tetragonal AgCuZnSnSe4 in I-4, (100) slab by r²SCAN → surface energy 0.55 J/m²
tetragonal Cu2InAlS4 (copper indium aluminum sulfide) in I-4, (102) slab by r²SCAN → surface energy 0.64 J/m²
rhombohedral Tl2BiSbTe4 in R-3m, (01-15) slab by r2SCAN+rVV10 → surface energy 0.35 J/m²
tetragonal ScPt7Si2 (scandium platinum silicide) in I4/mmm, (001) slab by r²SCAN → surface energy 1.77 J/m²
orthorhombic TiTa2C3 (titanium tantalum carbide) in Immm, (103) slab by r²SCAN → surface energy 1.79 J/m²
tetragonal intermetallic Ti3Zn2 in I4/mmm, (001) slab by r²SCAN → surface energy 1.69 J/m²
monoclinic Ag3F8 (silver fluoride) in P21/c, (10-1) slab by r²SCAN → surface energy 0.24 J/m²
cubic BaInO3 (barium indium oxide) in Pm-3m, (110) slab by r²SCAN → surface energy 0.80 J/m²
cubic intermetallic La3Au3Bi4 in I-43d, (411) slab by r²SCAN (remark: may be polar) → surface energy 0.88 J/m²
tetragonal AuInI4 (gold indium iodide) in I-4, (114) slab by r2SCAN+rVV10 (remark: perhaps lowered by a distortion) → surface energy 0.19 J/m²
orthorhombic HfCoSi (hafnium cobalt silicide) in Pnma, (112) slab by r²SCAN → surface energy 2.33 J/m²
orthorhombic CdSnSbP in I212121, (101) slab by r2SCAN+rVV10 → surface energy 0.61 J/m²